GeSb2SeTe3, 2D sheet; rSCAN; calculated smallest direct gap: 0.580 eV